DFT results

compound; symmetry; theory; result
Ti2AuB2; Cmmm; r2SCAN; "free-carrier plasma frequency 4.11 eV; Fermi-surface rms average of vF 4.72 ×10⁵ m/s; resistivity–mean free path product (ρλ) 14.5 ×10⁻¹⁶ Ω m²; plasma frequency along the direction where it is lowest 3.69 eV; largest principal value of ωp 4.64 eV; best-axis ρλ 11.7 ×10⁻¹⁶ Ω m²"
C12H8AgN3O3S; P-1; HSE06; calculated E_gap 3.17 eV
rhombohedral Cr3MnTe8; R-3m, No. 166; r2SCAN+rVV10; "ρλ product along the least favorable axis 52.0 ×10⁻¹⁶ Ω m²; current spin polarisation P -3 %"
monoclinic Sn2PuI6; C2/m, No. 12; r2SCAN+rVV10; "spontaneous magnetization 0.19 T; DOS spin polarization at EF 62 %"
monoclinic C10H14; P21/c, No. 14; r2SCAN+rVV10; effective mass of electrons 2.00 m_e
monoclinic Zr3Pb2S8; C2/m, No. 12; r2SCAN+rVV10; "shear modulus G 18.7 GPa; elastic modulus 50.6 GPa; Poisson's ratio σ 0.35; volumetric mass density 4.79 g cm⁻³; bulk modulus (K) 56.7 GPa; A^U 2.3"
Ag4Te2S; C2/m; r2SCAN; "reflection dip wavelength λ_dip 420 nm; R_min at the reflectivity dip 33 %"
orthorhombic Ga9Pt2Sc3; Immm, No. 71; r2SCAN; calculated Eg (with SOC) 0.00 eV